Calculated properties

Calculations on a neutral S interstitial in Sc6Se5S (C2/m) (36-atom cell, from the pure elements) with MS-B86bl (remark: doubtful: it includes the strain energy of another functional's geometry) yield a defect formation energy of 2.2 eV.
With r²SCAN+SOC, we obtain for neutral antisite vanadium on the Mo sublattice (next to 8 Mo) in tetragonal VMo₈ (I4/mmm) (Mo-rich limit, 27-atom supercell) (remark: doubtful: it includes the strain energy of another functional's geometry) a defect formation energy of 0.0 eV.
Calculations on a neutral As interstitial (Asᵢ) in trigonal ordered Cs₀.₅K₀.₅ZnAs (P3̄m1) (24-atom host supercell, chemical potentials taken from the elemental phases) with BLYP+D3(BJ) (remark: doubtful: it includes the strain energy of another functional's geometry) yield a defect formation energy of 1.2 eV.
Calculations on neutral antisite Si on the Ru sublattice (SiRu) in cubic LiTaRuSi (F4̄3m) (32-atom host supercell, chemical potentials taken from the elemental phases) with MACE-MPA-0 (machine-learned potential) yield a defect formation energy of 3.4 eV.
Calculations on neutral antisite Br on the Y sublattice (BrY) in a sheet of YBr₃ (yttrium bromide) (Br-rich limit, 32-atom supercell) with r²SCAN yield a defect formation energy of 1.9 eV.
Calculations on a neutral O monovacancy (VO) in trigonal SrRuTeO₆ (P312) (27-atom host supercell, chemical potentials taken from the elemental phases) with r²SCAN yield a defect formation energy of 3.0 eV.
Calculations on a neutral La vacancy in LaTaN2O (Pbcm) (40-atom cell, from the pure elements) with r²SCAN+D3(BJ) yield a defect formation energy of 10.3 eV.
With PBEsol, we obtain for a neutral Y interstitial (Yᵢ) in trigonal CaY₂Te₃ (P3̄m1) (24-atom host supercell, chemical potentials taken from the elemental phases) a defect formation energy of 4.1 eV.